Calculated properties

Ta4Nb4Au (I4/mmm, #139) was studied in r2SCAN, where its computed band-gap energy (incl. SOC) equals 0.00 eV.
Within r2SCAN, Hf2Ir2Al (Immm, #71) is found to have a computed band-gap energy (incl. SOC) of 0.00 eV.
MnSeAt (Pmmn, #59) was studied in r²SCAN+rVV10, where its computed band-gap energy (incl. SOC) equals 0.00 eV.
Sr2MnPt4Sb3 (P-4m2, #115) was studied in r2SCAN, where its computed band-gap energy (incl. SOC) equals 0.00 eV.